We ran DFT (r2SCAN) on the (11-25) surface of W5N6 [P63/mcm] and found that its surface energy is 2.09 J/m2.
When the (210) surface of Zr3GeSi [Cmmm] is calculated with DFT (r2SCAN), the surface energy is 2.05 J/m2.
We ran r2SCAN+rVV10 on the (101) surface of Be₅Te₃Se₂ [I-4m2, No. 119] and found that its surface energy is 0.69 J/m2.
When the (221) surface of Fe₃Co [P4/mmm, No. 123] is calculated with DFT (r2SCAN), the surface energy is 2.80 J/m2.
When the (101) surface of MnSi₂O₆ [P4₂/mnm, No. 136] is calculated with r2SCAN+U, the surface energy is 1.30 J/m2.
When the (01-18) surface of Ho4S3 [R-3m] is calculated with DFT (r2SCAN), the surface energy is 0.79 J/m2.
When the (013) surface of Ca2MgPd2 [Immm] is calculated with DFT (r2SCAN), the surface energy is 0.85 J/m2.
We ran DFT (r2SCAN) on the (001) surface of Tc3Co4Ge [I4/mmm] and found that its surface energy is 2.09 J/m2.
When the (131) surface of FeCoB3 [Cmcm] is calculated with DFT (r2SCAN), the surface energy is 1.61 J/m2.
When the (100) surface of ScTi [Pbcm, No. 57] is calculated with DFT (r2SCAN), the surface energy is 0.95 J/m2.
When the (321) surface of Ru₃Sn₇ [Im-3m, No. 229] is calculated with DFT (r2SCAN), the surface energy is 1.15 J/m2.
We ran r2SCAN+rVV10 on the (100) surface of Na₂HgS₂ [Pbca, No. 61] and found that its surface energy is 0.33 J/m2.
We ran DFT (r2SCAN) on the (102) surface of AgZn₂GaS₄ [I-42m, No. 121] and found that its surface energy is 0.50 J/m2.
When the (301) surface of Ba3GeO5 [I4/mcm] is calculated with DFT (r2SCAN) (remark: perhaps lowered by a distortion), the surface energy is 0.86 J/m2.
We ran DFT (r2SCAN) on the (011) surface of Ca₃Zr₂O₇ [Cmcm, No. 63] (remark: perhaps lowered by a distortion) and found that its surface energy is 1.14 J/m2.
We ran r2SCAN+rVV10 on the (130) surface of Cs₃LuI₆ [C2, No. 5] (remark: perhaps lowered by a distortion) and found that its surface energy is 0.17 J/m2.
When the (312) surface of MnGe₂ [I4/mcm, No. 140] is calculated with DFT (r2SCAN), the surface energy is 1.01 J/m2.
When the (11-1) surface of ScNb₃O₉ [P2₁/m, No. 11] is calculated with DFT (r2SCAN), the surface energy is 0.68 J/m2.
We ran DFT (r2SCAN) on the (112) surface of Hf₄Se [I-42d, No. 122] and found that its surface energy is 1.53 J/m2.
When the (001) surface of Ti₅InSb₂ [I4/mcm, No. 140] is calculated with DFT (r2SCAN), the surface energy is 1.48 J/m2.
We ran DFT (r2SCAN) on the (001) surface of Zr₄Al₂S [C2/m, No. 12] and found that its surface energy is 1.69 J/m2.
We ran r2SCAN+rVV10 on the (110) surface of In4SbTe3 [Pm-3m] and found that its surface energy is 0.54 J/m2.
We ran r2SCAN+rVV10 on the (110) surface of Zn₃BeTe₄ [P-43m, No. 215] and found that its surface energy is 0.46 J/m2.
When the (11-21) surface of SrZn₄O₅ [P3m1, No. 156] is calculated with DFT (r2SCAN), the surface energy is 0.41 J/m2.
When the (001) surface of NdCuAg [C2/m, No. 12] is calculated with DFT (r2SCAN), the surface energy is 1.06 J/m2.
When the (100) surface of Y₃InN [Pm-3m, No. 221] is calculated with DFT (r2SCAN), the surface energy is 1.17 J/m2.
When the (112) surface of Cs₃MnBr₅ [I4/mcm, No. 140] is calculated with DFT (r2SCAN), the surface energy is 0.17 J/m2.
We ran DFT (r2SCAN) on the (001) surface of MnFe₆Si [Cmmm, No. 65] and found that its surface energy is 2.46 J/m2.
When the (11-26) surface of Mn₃CrSe₆ [R-3, No. 148] is calculated with DFT (r2SCAN), the surface energy is 0.38 J/m2.
We ran DFT (r2SCAN) on the (010) surface of BaAu₂SiS₄ [I222, No. 23] and found that its surface energy is 0.17 J/m2.
When the (001) surface of BiNbO4 [P-1] is calculated with DFT (r2SCAN), the surface energy is 0.60 J/m2.
We ran r2SCAN+rVV10 on the (102) surface of P₂TeSe₂ [C2/m, No. 12] and found that its surface energy is 0.22 J/m2.